DFT results

Compound, Space group, System, experiment, Theory, Remark, Static dielectric constant
Al3InAs4, P-43m, -, -, GGA-PBE, doubtful, 13.0
ordered Ge0.5Si0.5SSe, No. 5, "+1% strain along the [001] axis, no transverse cell relaxation", -, DFT-LDA, -, 10.0
tetragonal perovskite PbTiO3, -, -, "static permittivity 200 (perovskite, approximate value)", GGA-PBEsol, doubtful, 75.5
alpha-CaF2, -, -, static permittivity 6.81 (fluorite), GGA-PBEsol, -, 8.0